Calculations on Cd3Se2S (Cc) with derived from AMSET without the carriers' screening of phonons (r²SCAN's bands fitted to HSE06's, with spin-orbit coupling), and from the phonons' Boltzmann equation (r²SCAN) yield a peak figure of merit with electrons at 600 K for the lattice scaled from 300 K of 0.081. Calculations on Ag2O3 (silver oxide) (Fdd2) with DD-r²SCANH with spin-orbit coupling yield an excess of the least direct gap over the band gap by DD-r2SCANH of 0.21 eV. Calculations on CuHgSeI (Pna21) with r²SCAN+rVV10 yield a volume of 27.6 Å³/atom. With DFT (r2SCAN), we obtain for MgCd2Te3 (magnesium cadmium telluride) (Imm2) (carriers: holes, per-atom: 0.05) a superconducting temperature with 0.05 holes per atom in r2SCAN of 0.0 K, a superconducting temperature by anisotropic theory with 0.05 holes per atom in r2SCAN of 0.0 K, an electron-phonon coupling λ with 0.05 holes per atom in r2SCAN of 0.221 and a logarithmic mean energy of the phonons that couple with 0.05 holes per atom in r2SCAN of 6.3 meV.